Calculated properties

crystal & symmetry & case & functional & remark & result \\
\hline
polar orthorhombic Hf$_{0.5}$Zr$_{0.5}$O$_{2}$ (space group 29) with a cation-site Ti fraction of 6.25% & - & on a (001) polar-phase template at -2% epitaxial strain, in its own energetically favored orientation, one Hf$_{15}$Zr$_{15}$Ti$_{2}$O$_{64}$ quasirandom configuration & r2SCAN+rVV10 & not checked against measurements & relative energy (polar Pca2_1 film = 0) -20.4 meV per formula unit \\
cyclo[C(CHCH)CCHCHCH]* + O* → cyclo[C(CCH)CCHCHCH]* + OH* on Ir(211) & - & - & harmonic transition-state theory on RPBE//rev-vdW-DF2 & - & base-10 logarithm of the per-site forward rate constant in s⁻¹ at 200 °C and unit coverages -3.4; base-10 logarithm of the per-site forward rate constant in s⁻¹ at 300 °C and unit coverages -0.4; base-10 logarithm of the per-site forward rate constant in s⁻¹ at 400 °C and unit coverages 1.7; log10(k$_{rev}$/s⁻¹) at 300 °C, per site at unit coverages -0.9 \\
amorphous InGaZnO4 of low density (5.53 g/cm³) & - & Ga atom (bonded to 4 O at 1.80 to 1.90 Å) (the higher in coupling of 2 such), defect-free, quenched sample 1 & DFT (r2SCAN) & such values missed their lab check; a learned potential made the glass & ⁷¹Ga quadrupolar coupling constant C_Q 20.8 MHz; electric field gradient asymmetry parameter 0.73 \\
α-quartz SiO2 & P3221 & Ge on Si's site next to a vacancy of O, charge -1, spin 1/2, about C1 symmetry, nucleus: Ge with 3 O at 1.84 to 1.87 Å and 1 Si at 2.62 Å, part of the defect and with the most spin & r2SCAN on HSE06 geometries & a lower, rearranged state exists; the isotropic part lacks core polarization & isotropic hyperfine coupling A$_{iso}$ of the ⁷³Ge nucleus -482 MHz; uniaxial part (A∥ − A$_{iso}$)/2 of the Ge-73 hyperfine tensor -11.1 MHz \\